Computed values

## CO/(2×2)-O/Ir(111) with a quarter monolayer of fcc-site O, molecular adsorbate, areal density 0.98 nm⁻²
vdW-DF2 results
remark: not checked against measurements
adsorption energy (negative if bound): -1.65 eV

## reaction 1/2 [RhCl(CO)2]2(g) + 1/2 SiH4(g) → Rh(s) + 1/2 SiCl2(g) + 2 CO(g) + H2(g)
rev-vdW-DF2 results
remark: this method missed its lab check, putting depositions too far uphill
reaction energy (electronic): 1.50 eV
reaction free energy ΔG(T = 200 °C, pi = 1 bar for each gas): -0.31 eV
reaction free energy ΔG(T = 300 °C, pi = 1 bar for each gas): -0.65 eV
reaction free energy ΔG(T = 400 °C, pi = 1 bar for each gas): -0.99 eV

## layered hexagonal AlN alloyed with Lu (8.33% of the cation sublattice), flat layers imposed, epitaxial constraint: wurtzite-phase (0001), biaxial strain +3%, single quasirandom configuration, Al44Lu4N48
r2SCAN+rVV10 results
remark: not checked against measurements
total energy relative to the wurtzite-structure film: 195.5 meV per formula unit

## substitutional Cl at the O site in low-density amorphous InGaZnO4 (ρ = 5.53 g/cm³), charge -1, as a chloride ion, with two electrons trapped near it, with Cl bonded to Zn at 2.34 Å, Zn at 2.35 Å
r²SCAN results
remark: a learned potential made the glass; the ion has left its site, so it's more like an interstitial near a neutral vacancy
ω_max of the defect (harmonic, host fixed): 232 1/cm
net Bader charge of that chlorine atom: -0.66 e